Computed values

Heusler Ru2TiSn in Fm-3m, #225 (temperature: 300) was studied in r2SCAN+rVV10, where its lattice thermal conductivity along c at 300 K by the Boltzmann equation in r2SCAN equals 21.08 W/(m K) and its rise in the lattice thermal conductivity in r2SCAN with dispersion forces at 300 K with one isotope of each element equals 23.8 %.

Within r2SCAN, BaBi2Si3O9(TeO3) in P213 (temperature: 300) is found to have a lattice thermal conductivity along c at 300 K by the Boltzmann equation in r2SCAN of 1.64 W/(m K).

Within r2SCAN, MgSi2C2 in R-3m, #166 (temperature: 300) is found to have a lattice thermal conductivity along c at 300 K by the Boltzmann equation in r2SCAN of 35.67 W/(m K).

Within r2SCAN+rVV10, MgBe3Se4 in P-43m (temperature: 300) is found to have a lattice thermal conductivity along c at 300 K by the Boltzmann equation in r2SCAN of 29.16 W/(m K).

Within r2SCAN, Cs8Ta6O19 (cesium tantalum oxide) in I4/m, #87 (temperature: 300) is found to have a lattice thermal conductivity along c at 300 K by the Boltzmann equation in r2SCAN of 0.54 W/(m K).

CuAgP4 (copper silver phosphide) in P2_1/c, #14 (temperature: 300) was studied in r2SCAN, where its lattice thermal conductivity along c at 300 K by the Boltzmann equation in r2SCAN equals 1.25 W/(m K).

RuBeSi (ruthenium beryllium silicide) in Fdd2, #43 (temperature: 300) was studied in r2SCAN, where its lattice thermal conductivity along c at 300 K by the Boltzmann equation in r2SCAN equals 20.86 W/(m K) and its rise in the lattice thermal conductivity in r2SCAN at 300 K with one isotope of each element equals 6.4 %.

cinnabar-type HgSe in P3_221, #154 (temperature: 300) was studied in r2SCAN+rVV10, where its lattice thermal conductivity along c at 300 K by the Boltzmann equation in r2SCAN equals 0.83 W/(m K). When HgSe (F-43m) is measured, the thermal conductivity is 0.01 W/(cm K) (300 K, lattice part).

Within r2SCAN+rVV10, Rb2PbGe in C2 (temperature: 300) is found to have a lattice thermal conductivity along c at 300 K by the Boltzmann equation in r2SCAN of 0.24 W/(m K).

Within r2SCAN, ErTaO4 (erbium tantalum oxide) in P2/c, #13 (temperature: 300) is found to have a lattice thermal conductivity along c at 300 K by the Boltzmann equation in r2SCAN of 7.42 W/(m K).

Within r2SCAN+rVV10, Zn2InPSe2 in Imm2, #44 (temperature: 300) is found to have a lattice thermal conductivity along c at 300 K by the Boltzmann equation in r2SCAN of 11.57 W/(m K).

MgBeSe2 (magnesium beryllium selenide) in I-42d, #122 (temperature: 300, grain: 20) was studied in r2SCAN, where its lattice thermal conductivity along c at 300 K by the Boltzmann equation in r2SCAN equals 17.26 W/(m K).